## ZnAgMgSr (space group R3m, no. 160), (11-20) surface plane, 9.3 Å slab
WC results
density of states within about 0.2 eV of the Fermi energy: 0.662 states/eV per atom